PBE gives Mg6Bi3Sb [Cm] an energy of formation of -0.26 eV per atom.
WC predicts that Al4As3P [P-43m] (remark: doubtful: it includes the strain energy of another functional's geometry) has an energy of formation of -0.50 eV per atom.